Calculated properties

DFT-PBEsol run on tetragonal Sr2CaCu2 (P4/mbm), La atom occupying a Ca lattice site (La_Ca), 1 in 6 finished: density of states within about 0.4 eV of the Fermi level = 0.693 states/eV per atom
LDA+SOC run on CaPd4Ga6 (P-6m2), Al substituting for Ga (11-fold site), 16.7% Al finished: density of states within about 0.4 eV of the Fermi level = 0.363 states/eV per atom
DFT-PBEsol run on Mg3PtAl3Ge2 (P-62m), Pb substituting for Ge, 1 in 6 finished: density of states within about 0.4 eV of the Fermi level = 0.218 states/eV per atom
vdW-DF2 run on La3NbBi5 (P63/mcm) finished: density of states within about 0.4 eV of the Fermi level = 0.702 states/eV per atom